Computed values

We ran r²SCAN+rVV10 on the reaction CH3* + H* → CH4(g) (recombinative desorption) at the two atoms of one dimer (Si-CH3 and Si-H) on otherwise Cl-passivated Si(001)-(2 × 1) surface (2.36 nm² supercell) (remark: the reference surface relaxed to a lower form) and found that its zero-point correction to the activation barrier is -0.11 eV and its zero-point correction to the reaction energy (to the separated products) is 0.00 eV.